Formula & Symmetry & System & Theory & Remark & Result \\
\hline
alpha-alumina & - & vacancy on the aluminum sublattice, +2 charge state, S = 3/2, symmetry close to C1 & HSE06 & a lower, rearranged state exists; the state is in doubt & combined contribution of all aluminum atoms to the net spin magnetisation -0.05 electrons; combined contribution of all oxygen atoms to the net spin magnetisation 3.05 electrons \\
wurtzite AlN & P63mc & O on N's site next to a vacancy of N, charge +1, spin 1/2, about Cs symmetry & PBEsol on HSE06 geometries & - & combined contribution of all aluminum atoms to the net spin magnetisation 0.69 electrons; combined contribution of all nitrogen atoms to the net spin magnetisation 0.24 electrons; combined contribution of all oxygen atoms to the net spin magnetisation 0.07 electrons \\